Computed values

HSE06 ΔSCF on r2SCAN geometries gives Ag substituting for Zr (AgZr) in m-zirconia (charge -1, atom: O with 1 Ag at 1.96 Å and 2 Zr at 2.04 to 2.20 Å, 2.0 Å from the defect) (remark: such values missed their lab check) a core-level O 1s binding-energy shift (relative to the same site in the perfect crystal) of -0.12 eV and a core-level O 1s binding-energy shift (relative to the mean over O's sites in the perfect crystal) of -0.37 eV. LAK on r2SCAN geometries gives an O atom (bonded to 1 In and 2 Ga; 3.91 Å from the defect) at an O vacancy holding two H (charge +2; as one H on metal and a hydroxyl; the missing O was bonded to 1 Ga and 3 Zn; nearest metals Zn at 1.8 Å, Zn at 1.9 Å, Zn at 2.1 Å, Ga at 2.4 Å and In at 3.4 Å) in amorphous In-Ga-Zn-O (In:Ga:Zn = 1:2:1) (remark: such values missed their lab check; a learned potential made the glass) a quadrupole coupling C_Q of ¹⁷O of 4.20 MHz. rev-vdW-DF2 predicts that the band of the O-H stretch of OH bonded to Si (the higher in wavenumber of 2 such; one mode per cell) at the reacting site after the step O-Hf(C5H5)(NMe2)2* → O-HfH(C5H5)(NMe2)* + MeN=CH2 (earlier: HfCp(NMe2)3 binds at O-H and loses NMe2 as HNMe2) on Q³ α-cristobalite SiO2(101) surface (4.9 SiOH nm⁻²) (A_cell = 1.6 nm²) (remark: not checked against measurements; the product may have lower forms) has an infrared intensity (per cell, field normal to the surface) of 240 km/mol. PBE0-D3(BJ)//ωB97X-D3(BJ) predicts that the gas-phase dissociation IrCp(CO)(PF3) → IrCp(PF3) + CO (remark: not checked against measurements; a ground state's spin is unsure) has a bond dissociation energy at 0 K of 3.21 eV. transition-state theory on r2SCAN+rVV10 gives the reaction O-H* + TiCl4 → O-TiCl3* + HCl at a full inhibitor layer of acetic acid (bound by AcOH + OH* → C2H3O2* + H2O; 4.1 per nm²), less one molecule per cell, on a-TiO2 with an OH site density of 4.1 sites/nm² (1.46 nm² slab cell, gas phase at 10 Pa) (remark: not checked against measurements; one patch of a glass that a learned potential made; with estimated vibrations) a log10 of the net rate per site in s⁻¹, ignoring competing reactions (150 °C) of 4.2, a log10 of the net rate per site in s⁻¹, ignoring competing reactions (250 °C) of 3.8 and a log10 of the net rate per site in s⁻¹, ignoring competing reactions (350 °C) of 3.3. PBE0-D3(BJ)//ωB97X-D3(BJ) predicts that MoOCl4 + SiH3N(CH3)2 → MoO(N(CH3)2)Cl3 + SiH3Cl (ligand exchange, gas phase) (remark: not checked against measurements) has an activation enthalpy at 298 K (from separated reactants, singlet path) of 15.6 kJ/mol. DFT (r2SCAN) predicts that a N–N defect pair (N_{i}–N_{i}) in diamond cubic silicon (space group Fd-3m) (charge 0, C2h symmetry, atom: one of the defect's two N, with 3 Si as neighbours) has an on-site force constant (stiffest axis, with all other atoms held) of 47.4 eV/Å², an on-site force constant (middle axis, with all other atoms held) of 22.1 eV/Å² and an on-site force constant (softest axis, with all other atoms held) of 4.42 eV/Å². harmonic transition-state theory on rev-vdW-DF2 predicts that the reaction C2H5* → C2H4* + H* on Mo(111) (remark: this method missed its lab check on barriers) has a log10 of the forward rate constant in s⁻¹ (200 °C) of 8.9, a log10 of the forward rate constant in s⁻¹ (300 °C) of 9.6, a log10 of the forward rate constant in s⁻¹ (400 °C) of 10.1 and a log10 of the backward rate constant in s⁻¹ (300 °C, per site at unit coverages) of 5.5. r2SCAN+rVV10 predicts that a shorted capacitor of wurtzite Al0.67Sc0.33N (0001) on Ti-ended TiN(111) and under Al(111) (8 cation planes thick, ordered alloy with zigzag chains of the rarer cation, rock-salt TiN and fcc Al strained to fit the film, abrupt single-domain model, at the top electrode) (remark: this method missed its lab check; the bottom electrode is strained by up to 5.6%; an electrode reconstructed; includes any change in the interface's bonding) has a change in the electron barrier on polarization switching (pointing away from the electrode minus toward it) of 0.04 eV, a change in the electron barrier on polarization switching (pointing away from the electrode minus toward it, scaled to a thick film) of 0.03 eV and an effective screening length of 0.001 Å. r2SCAN + spin-orbit coupling gives Heusler Rh2CuSn (space group Fm-3m) (r2SCAN structure) a product ρλ of resistivity and mean free path (constant mean free path) of 13.6 ×10⁻¹⁶ Ω m². r2SCAN+rVV10//rev-vdW-DF2 predicts that Ru(CO) adsorbed on Ru/Si-terminated CsCl-type RuSi(110) (remark: the same calculation in rev-vdW-DF2 missed its lab check) has a formation energy (against Ru(s), CH4(g), H2O(g) and H2(g)) of 2.72 eV. DFT (PBEsol) predicts that Ti_3 on graphene (no reaction with the surface) (remark: the same calculation in r2SCAN+rVV10 missed its lab check) has an energy of the heaped or upright form less the flat-lying form of 1.22 eV. LAK on r2SCAN+rVV10 geometries predicts that 2H-MoS2 (space group P63/mmc) with Nb replacing 2% of the Mo atoms (3.7×10²⁰ cm⁻³) (neutral dopants periodically arranged in the layered bulk, cell fixed to the undoped r2SCAN+rVV10 one, spin-orbit interaction omitted) (remark: the same calculation in HSE06 missed its lab check) has a theoretical change in the band gap (undoped host with as many holes in jellium) of 0.002 eV, an optical effective mass (undoped host with as many holes in jellium) of 0.781 m_e and a unscreened plasma energy (undoped host with as many holes in jellium) of 0.807 eV. rev-vdW-DF2 gives the reaction Ru(CH3C(O)CHC(CH2)O)(acac)(CO)2* → Ru(acac)(CO)2* + CH3C(O)CHC(CH2)O* on Ru(10-15) (acac: acetylacetonate) (remark: this method puts whole depositions too far uphill) a reaction energy (each species adsorbed separately) of -0.95 eV. ωB97M-V//PBE0-D3(BJ) gives the gas-phase reaction SnF2Cl2 → SnFCl2 + F a bond dissociation enthalpy at 298 K of 449.5 kJ/mol, a Gibbs energy of reaction at 298 K and 1 bar of 406 kJ/mol, a Gibbs energy of reaction at 500 K and 1 bar of 376 kJ/mol and a Gibbs energy of reaction at 700 K and 1 bar of 346 kJ/mol. DFT (PBEsol) predicts that the (101) twin boundary of C54 TiSi2 with an interstitial F atom (1 solute atom per 0.80 nm², axes chosen with a < b < c) (remark: not checked against measurements) has a segregation energy from an interstitial site in bulk TiSi2 (negative if bound) (most stable site) of -0.25 eV. scalar-relativistic r2SCAN gives an isolated system of one neutral tungsten atom and one neutral rhenium atom (lowest state identified, spin-unrestricted SCF) a net number of unpaired spins (1.4 Å apart) of 1, a net number of unpaired spins (1.5 Å apart) of 1, a net number of unpaired spins (1.6 Å apart) of 1 and a net number of unpaired spins (1.8 Å apart) of 1. scalar-relativistic ωB97M-V gives an isolated system of one neutral beryllium atom and one neutral molybdenum atom (lowest electronic state found, relative to the separated-atom limit) (remark: not checked against measurements) an interaction energy (0.8 Å apart) of 83.48 eV, an interaction energy (0.9 Å apart) of 51.25 eV, an interaction energy (1 Å apart) of 31.61 eV, an interaction energy (1.1 Å apart) of 19.91 eV, an interaction energy (1.2 Å apart) of 13.08 eV and an interaction energy (1.3 Å apart) of 8.943 eV. r2SCAN+rVV10 predicts that the reaction Si-N + H2 → Si-H + H-N of one molecule with one Si-N bond in amorphous Si2N2O (at one 1.69 Å bond picked as typical, with the attacked Si bonded to 1 O and 3 N, and the leaving N to 3 Si at angles of 90° and 156° to the bond, with the molecule beside it, before it reacts) (remark: a learned potential made the glass) has a Bader charge of the attacked Si of 3.15 e, a Bader charge of the leaving N of -2.32 e, a Bader charge of the molecule's attacking H of 0.02 e and a Bader charge of the transferred H of -0.02 e. LAK on r2SCAN geometries predicts that a Ga atom (neighbours O at 1.79, 1.84, 1.88 and 1.90 Å; nearest metal Zn at 2.75 Å; 6.15 Å from the defect) at an O vacancy holding one H (charge 0; as H on metal; the missing O was bonded to 1 Ga and 3 Zn; nearest metals Ga at 1.8 Å, Zn at 1.9 Å, Zn at 2.2 Å, Zn at 2.7 Å and Zn at 3.3 Å) in amorphous In-Ga-Zn-O (In:Ga:Zn = 1:3:6) (remark: a learned potential made the glass; this form is never the stable one in HSE06) has a net s spin on the atom (in its PAW sphere) of 0.003 electrons, a net p spin on the atom (in its PAW sphere) of 0.003 electrons and a net d spin on the atom (in its PAW sphere) of 0.001 electrons. transition-state theory on r2SCAN-D4//PBE0-D3(BJ) gives the gas-phase reaction GaH2(NMe2) → GaH3 + MeN=CH2 (remark: not checked against measurements; the saddle lies below the separated products) a log10 of the high-pressure rate constant in s⁻¹ (200 °C) of -3.0, a log10 of the high-pressure rate constant in s⁻¹ (300 °C) of -0.1 and a log10 of the high-pressure rate constant in s⁻¹ (400 °C) of 1.9. scalar-relativistic MP2 predicts that a single gas-phase pair of neutral Ba atoms (lowest electronic state found, relative to the separated-atom limit) (remark: not checked against measurements) has an interaction energy (2.8 Å apart) of 1.690 eV. HSE06 on r2SCAN geometries predicts that a Ga atom (bonded to 4 O; 3.92 Å from the defect) at an O vacancy (charge 0; the missing O was bonded to 1 In, 1 Ga and 1 Zn; nearest metals Zn at 1.6 Å, Ga at 1.8 Å, In at 2.5 Å, Zn at 2.6 Å and In at 3.1 Å) in amorphous InGaZnO4 with a low mass density of 5.24 g cm⁻³ (remark: such values missed their lab check; a learned potential made the glass) has a quadrupole coupling C_Q of ⁷¹Ga of -11.7 MHz. rev-vdW-DF2 gives CH3C(O)CH2O on Cu(111) a shortest bond from adsorbate O to surface Cu of 2.03 Å, a longest C-C bond length within the adsorbate of 1.51 Å and a longest C-O bond length within the adsorbate of 1.39 Å.